Compound	System	Theory	Theoretical band gap [eV]	expt.
orthorhombic perovskite BTO	pressurized to 2.5 GPa	GW (G0W0 from PBE)	3.50	BaTiO3 (perovskite, P4mm) at ambient pressure: band gap = 3.3 eV (approximate)